Task: estimate the r²SCAN result for SnBr2 (space group P-3m1).
Answer: average volume per atom 36 Å3/atom

Q: What does r²SCAN give for Fe<sub>16</sub>MnTi<sub>7</sub>Si<sub>8</sub> (space group I4mm, No. 107)?
A: The average volume per atom is 11 Å3/atom.

Q: What does r²SCAN give for GaNaTe2 (space group Cmc21)?
A: The average volume per atom is 32 Å3/atom.

Q: What does r2SCAN+U give for Cu<sub>3</sub>PrCePb<sub>2</sub>Sr<sub>2</sub>O<sub>10</sub> (space group Cm, No. 8)?
A: The average volume per atom is 15 Å3/atom.